First-principles data

Ga5MnSc6 in No. 71, magnesium substitutional on scandium (next to 6 Ga, 2 Mn and 6 Sc), 1 in every 12 substituted
functional: r2SCAN+SOC
density of states within about 0.4 eV of the Fermi level: 0.383 states/eV per atom

Y2MnNi3Ga4 in P-4m2, neutral Ni vacancy (5-fold site), 30-atom cell
functional: r2SCAN
density of states within about 0.4 eV of the Fermi level: 0.617 states/eV per atom
spin polarisation near the Fermi level: -1.72 %
net spin moment of the cell: 10.45 μB
largest spin moment on one atom: 3.761 μB

moncheite (platinum ditelluride)
functional: PBEsol+SOC
density of states within about 0.4 eV of the Fermi level: 0.417 states/eV per atom

NbGeTe4, sheet
functional: HISS
density of states within about 0.4 eV of the Fermi level: 0.303 states/eV per atom

In4NP2As in Pmm2
functional: r2SCAN
density of states within about 0.4 eV of the Fermi level: 0.032 states/eV per atom

Cr6ZrGe6 in No. 191, neutral germanium vacancy (site 1 of 3), cell size N_atoms = 39
functional: r2SCAN
density of states within about 0.4 eV of the Fermi level: 0.727 states/eV per atom

InPdHf in No. 157
functional: LDA
density of states within about 0.4 eV of the Fermi level: 0.493 states/eV per atom

In4Ir4Ba3 in No. 121, neutral indium-on-iridium antisite defect, cell size N_atoms = 33
functional: HSE06
density of states within about 0.4 eV of the Fermi level: 0.517 states/eV per atom

Ni5AgTe8 in No. 119, neutral silver-on-tellurium antisite defect (next to 4 Ni), cell size N_atoms = 28
functional: HSE06
density of states within about 0.4 eV of the Fermi level: 0.416 states/eV per atom

Sc2CoP in Amm2
functional: r2SCAN+rVV10
density of states within about 0.4 eV of the Fermi level: 0.646 states/eV per atom

Al2Au2Sr in No. 129
functional: PBEsol
density of states within about 0.4 eV of the Fermi level: 0.473 states/eV per atom

Sn3AgPd12 in No. 123, neutral boron interstitial, cell size N_atoms = 32
functional: r2SCAN
remark: doubtful
density of states within about 0.4 eV of the Fermi level: 0.488 states/eV per atom

Ga4InCu3Ca2 in No. 115, neutral gallium-on-calcium antisite defect, cell size N_atoms = 30
functional: HSE06
density of states within about 0.4 eV of the Fermi level: 0.348 states/eV per atom

ordered TiTa2.5Nb0.5 in No. 139
functional: r2SCAN-L
density of states within about 0.4 eV of the Fermi level: 1.520 states/eV per atom

Na6CdGe2 in C2/m, Al substituting for Cd, 1 in 4
functional: r2SCAN
density of states within about 0.4 eV of the Fermi level: 0.191 states/eV per atom

In2Ti2N in No. 12
functional: r2SCAN
density of states within about 0.4 eV of the Fermi level: 0.509 states/eV per atom

NbW3S4Te4 in Pm
functional: optB88-vdW
density of states within about 0.4 eV of the Fermi level: 0.401 states/eV per atom

SrNiGe2 in R-3m, neutral Ge vacancy, 32-atom cell
functional: r2SCAN
density of states within about 0.4 eV of the Fermi level: 0.362 states/eV per atom

Pt6AuSn in P4/mmm
functional: r2SCAN
density of states within about 0.4 eV of the Fermi level: 0.841 states/eV per atom

AlGaMn in No. 38, iron substitutional on manganese, 1 in every 12 substituted
functional: r2SCAN+rVV10
density of states within about 0.4 eV of the Fermi level: 0.414 states/eV per atom
spin polarisation near the Fermi level: -14.29 %
net spin moment of the cell: 23.3 μB
largest spin moment on one atom: 2.622 μB

Ga2Co21B6 in No. 225, carbon substitutional on boron, 1 in every 6 substituted
functional: PBEsol
density of states within about 0.4 eV of the Fermi level: 1.168 states/eV per atom
spin polarisation near the Fermi level: -36.60 %
net spin moment of the cell: 19.08 μB
largest spin moment on one atom: 1.588 μB

Ca2Co4Ga5Ge in P1, far pair
functional: r2SCAN
density of states within about 0.4 eV of the Fermi level: 0.596 states/eV per atom
interaction energy of the pair (negative for attraction): -0.158 eV

barium ruthenium trioxide in No. 186
functional: HSE06
remark: doubtful: the cell's symmetry or starting geometry may have kept it from a lower structure
density of states within about 0.4 eV of the Fermi level: 0.439 states/eV per atom

Al2Ti in No. 141, neutral aluminum vacancy (next to 8 Al and 4 Ti), cell size N_atoms = 24
functional: r2SCAN
density of states within about 0.4 eV of the Fermi level: 0.461 states/eV per atom

La2Ru2CGe2 in C2/m, B substituting for C, 1 in 4
functional: vdW-DF3-opt1
density of states within about 0.4 eV of the Fermi level: 0.517 states/eV per atom

Te3As4 in No. 12
functional: HSE06+D3(BJ)
density of states within about 0.4 eV of the Fermi level: 0.089 states/eV per atom

MoNb11 in No. 12, neutral niobium vacancy (site 2 of 5), cell size N_atoms = 36
functional: HSE03
density of states within about 0.4 eV of the Fermi level: 1.164 states/eV per atom

AlB2-type ZrB2 in P6/mmm, Ga substituting for Zr, 1 in 8
functional: HSE06
density of states within about 0.4 eV of the Fermi level: 0.082 states/eV per atom

GaNb3C in No. 63
functional: r2SCAN
density of states within about 0.4 eV of the Fermi level: 0.415 states/eV per atom

ordered Hf0.875Ti0.125C in No. 123, phosphorus substitutional on carbon (site 1 of 4), 1 in every 16 substituted
functional: r2SCAN+SOC
density of states within about 0.4 eV of the Fermi level: 0.141 states/eV per atom

TlSe-type In0.5Ga0.5Se in No. 140, neutral gallium vacancy, cell size N_atoms = 32
functional: HSE06
density of states within about 0.4 eV of the Fermi level: 0.300 states/eV per atom

ZnFe2MnN in No. 123, nickel substitutional on iron, 1 in every 12 substituted
functional: PBEsol
density of states within about 0.4 eV of the Fermi level: 0.845 states/eV per atom
spin polarisation near the Fermi level: -16.08 %
net spin moment of the cell: 22.52 μB
largest spin moment on one atom: 1.435 μB